Calculated properties

formula  symmetry  system  method  remark  result
hafnium zirconium carbide Hf2Zr2C  P4/mmm, no. 123  -  HISS  -  computed band-gap energy 0.0 eV
tin silicide SnSi5  Imm2, no. 44  -  PET-OMAD-S (machine-learned potential)  -  θ_D^el 414.3 K
Na2Au2SnPbO4  C2, no. 5  -  GGA-PBEsol  -  CBM effective mass 0.42 mₑ
rhombohedral LaCuO3  -  (10-10) in-plane biaxial strain of -1.5%  HSE  doubtful  computed minimum direct energy gap 0.488 eV